Computed values

Task: estimate the PBE0-D3(BJ) result for the gas-phase reaction SnBr4 → SnBr3 + Br.
Answer: d_reactant(Sn-Br), leaving ligand 2.445 Å, total bond order to the leaving ligand (Wiberg-Mayer analysis) 0.88, compliance-based force constant of the bond that breaks 203 N/m, Bader charge of the leaving ligand in the reactant -0.44 e and electronic bond dissociation energy without fragment relaxation 302 kJ mol⁻¹